DFT results

r2SCAN+D3(BJ) gives monoclinic GeSSe in P2_1/m a Ge-site bond length averaged over the 6 nearest neighbours of 2.478 Å.